Simulation summary

a monoclinic ordered In0.5Al0.5S(110) slab in C2/m (10.1 Å thick film) was studied in HSE06, where its computed minimum direct band gap equals 0.922 eV.
Within HSE06, a monoclinic As3GaIn4Sb2(010) slab in Cm (8.7 Å thick film) is found to have a computed minimum direct band gap of 1.429 eV.
Within r2SCAN+D3(BJ)-ATM, triclinic ordered ReS0.5Te1.5 in P-1 is found to have a computed minimum direct band gap of 0.871 eV.
The (100) surface of CdHgS2 in P-4m2 (10.4 Å film) was studied in LDA, where its computed minimum direct band gap equals 0.835 eV.
Within HSE06, an orthorhombic AlGa3N6Sc2(010) slab in Cmmm (12.8 Å thick film) is found to have a computed minimum direct band gap of 1.588 eV.
The (100) surface of Na2LiPSe4 in I-4 (7.1 Å film) was studied in r²SCAN, where its computed minimum direct band gap equals 2.249 eV.
Within HSE06+D3, a sheet of PtS2 in R-3m (3 layers) is found to have a computed minimum direct band gap of 2.155 eV and a hole effective mass (harmonic mean over directions) of 0.873 m_e.
a monoclinic Ga2SSeTe(010) slab in Cm (9.7 Å thick film) was studied in HISS, where its computed minimum direct band gap equals 2.819 eV.
a tetragonal BeS5Zn4(100) slab in I-4m2 (7.4 Å thick film) was studied in sX-LDA, where its computed minimum direct band gap equals 3.601 eV.
Within HISS, the (100) surface of BeAg2SnS4 in I-42m (7.9 Å film) is found to have a computed minimum direct band gap of 1.942 eV.
Within HSE06@PBE, a 2D slab of monoclinic S4Se2Sn3 in C2/m (thickness of 2 layers) is found to have a computed minimum direct band gap of 1.669 eV.
Within r2SCAN+SOC, monoclinic AsHRb2Zn in P21/m is found to have a computed minimum direct band gap of 2.009 eV.
A (001)-oriented surface of tetragonal cadmium monosulfide (CdS) in P42/mnm (10.4 Å thick film) was studied in HISS, where its computed minimum direct band gap equals 2.954 eV. When bulk CdS (greenockite, P63mc) is measured, the band gap is 2.4 eV.
Within HSE12s, a monoclinic BrF2HgRb(010) slab in P21/m (9.7 Å thick film) is found to have a computed minimum direct band gap of 4.130 eV.
Within HSE06, the (110) surface of LiPdH in P4/mmm (3.9 Å film) is found to have a computed minimum direct band gap of 0.347 eV.
Within r²SCAN, an orthorhombic In2N3Sc(010) slab in Immm (4.6 Å thick film) is found to have a computed minimum direct band gap of 0.921 eV.